Calculated properties

r2SCAN run on amorphous InGaZnO4, In atom (bonded to 6 O; 3.88 Å from the defect) at an O vacancy holding two H (charge +2; as one H on metal and a hydroxyl; the missing O was bonded to 1 Ga and 3 Zn; nearest metals Zn at 1.8 Å, Zn at 1.9 Å, Zn at 2.7 Å, Ga at 3.1 Å and In at 3.4 Å) (remark: not checked against measurements; a learned potential made the glass; without the cell's charged background, about 0.2 eV higher per unit of positive charge; with the core hole its sign may differ) finished: In 1s XPS binding energy shift (initial-state approximation) referenced to the mean of all In sites in the defect-free film = -0.12 eV, ΔEB(In 1s, initial state) with respect to the same site in the defect-free cell = -0.06 eV